Computed values

[PBE] (1 0 0) scandium tantalate surface (Cmmm), 6.7-Å-thick slab: mean nearest-neighbour distance = 1.903 angstrom, z_max − z_min of the slab's atomic positions = 6.526 angstrom, min. internuclear distance = 1.792 angstrom
[PBE] (11-20) Li3 Na3 Sb2 surface (P3m1), 12.7-Å-thick slab: mean nearest-neighbour distance = 2.914 angstrom, z_max − z_min of the slab's atomic positions = 11.09 angstrom, min. internuclear distance = 2.717 angstrom
[r2SCAN] (1 0 0) Au4 I1 N1 surface (I-4m2), 7.2-Å-thick slab: mean nearest-neighbour distance = 2.174 angstrom, z_max − z_min of the slab's atomic positions = 7.249 angstrom, min. internuclear distance = 2.049 angstrom
[PBEsol] (11-20) Mg1 Se2 Zn1 surface (P3m1), 8.2-Å-thick slab: mean nearest-neighbour distance = 2.434 angstrom, z_max − z_min of the slab's atomic positions = 6.696 angstrom, min. internuclear distance = 2.366 angstrom
[PBEsol] (1 0 0) As1 Te1 Ti1 surface (Immm), 5.3-Å-thick slab: mean nearest-neighbour distance = 2.613 angstrom, z_max − z_min of the slab's atomic positions = 4.500 angstrom, min. internuclear distance = 2.438 angstrom
[rev-vdW-DF2] Bi2 Pb1 Te4 (R3m), 2D form, 2-layer stack: mean nearest-neighbour distance = 3.098 angstrom, thickness excluding van der Waals radii = 25.85 angstrom, average layer-to-layer distance = 14.26 angstrom
[PBEsol] (0 1 0) Cd1 Mn1 Te3 Zn1 surface (Imm2), 6.6-Å-thick slab: mean nearest-neighbour distance = 2.654 angstrom, z_max − z_min of the slab's atomic positions = 4.873 angstrom, min. internuclear distance = 2.595 angstrom
[PBEsol] InGaO3 (R-3), (0001) surface, 9.4 Å film: mean nearest-neighbour distance = 1.986 angstrom, z_max − z_min of the slab's atomic positions = 7.184 angstrom, min. internuclear distance = 1.906 angstrom